According to rVV10, Br incorporated on the S sublattice (Br<sub>S</sub>) (site 6 of 10) in ZrTi<sub>2</sub>Sn<sub>2</sub>S<sub>10</sub> (space group P3m1, no. 156) (sublattice concentration 1/30) (remark: doubtful: the moment doesn't fit the electron count, so bands are partly filled on this k-mesh) has a cell spin magnetic moment of 0.552 Bohr magnetons and a largest atomic spin magnetic moment of 0.046 Bohr magnetons.